Calculated properties

r2SCAN + spin-orbit coupling gives CeSe4Cl6 (P-1) a spin-splitting energy ΔE (VB) of 0.00 meV, a valence-band spin-splitting coefficient α of 0.00 eV Å, a conduction band spin-splitting energy of 0.00 meV and a conduction band spin splitting parameter α$_{c}$ of 0.00 eV Å. r2SCAN + spin-orbit coupling predicts that VO$_{2}$F (vanadium dioxyfluoride) (P3$_{1}$, no. 144) has a spin-splitting energy ΔE (VB) of 0.00 meV, a conduction band spin-splitting energy of 14 meV and a conduction band spin splitting parameter α$_{c}$ of 0.28 eV Å. r2SCAN + spin-orbit coupling gives La$_{2}$O$_{5}$Te (P2$_{1}$/c, no. 14) a spin-splitting energy ΔE (VB) of 0.00 meV, a valence-band spin-splitting coefficient α of 0.00 eV Å, a conduction band spin-splitting energy of 0.00 meV and a conduction band spin splitting parameter α$_{c}$ of 0.00 eV Å. r2SCAN + spin-orbit coupling predicts that GeO$_{3}$RbTl (P$\bar{1}$, no. 2) has a spin-splitting energy ΔE (VB) of 0.00 meV, a valence-band spin-splitting coefficient α of 0.00 eV Å, a conduction band spin-splitting energy of 0.00 meV and a conduction band spin splitting parameter α$_{c}$ of 0.00 eV Å. r2SCAN + spin-orbit coupling gives LiZnPO4 (R3) a spin-splitting energy ΔE (VB) of 0.00 meV and a conduction band spin-splitting energy of 0.00 meV. r2SCAN + spin-orbit coupling predicts that C$_{14}$H$_{12}$Cl$_{2}$Te$_{2}$ (C2/c, no. 15) has a spin-splitting energy ΔE (VB) of 0.00 meV, a valence-band spin-splitting coefficient α of 0.00 eV Å, a conduction band spin-splitting energy of 0.00 meV and a conduction band spin splitting parameter α$_{c}$ of 0.00 eV Å. r2SCAN + spin-orbit coupling predicts that Ge$_{2}$Na$_{3}$PaTe$_{6}$ (C2/m, no. 12) has a spin-splitting energy ΔE (VB) of 0.00 meV, a valence-band spin-splitting coefficient α of 0.00 eV Å, a conduction band spin-splitting energy of 0.00 meV and a conduction band spin splitting parameter α$_{c}$ of 0.00 eV Å. r2SCAN + spin-orbit coupling gives AlCu$_{2}$O$_{4}$Sc (P$\bar{3}$m1, no. 164) a spin-splitting energy ΔE (VB) of 0.00 meV, a valence-band spin-splitting coefficient α of 0.00 eV Å, a conduction band spin-splitting energy of 0.00 meV and a conduction band spin splitting parameter α$_{c}$ of 0.00 eV Å.